| Formula | Symmetry | Case | Theory | Remark | Result |
|---|---|---|---|---|---|
| In2Cr3O8 | C2/m | - | r²SCAN+rVV10 | the magnetic order is undecided | largest atomic moment 2.33 μB; magnetisation 0.00 T; lead of parallel spins over the best other order -12 meV per magnetic atom |
| MnFePd5Cd | P4/mmm | neutral vacant Fe site | r2SCAN | - | change of the net moment by a vacancy 4.51 μB |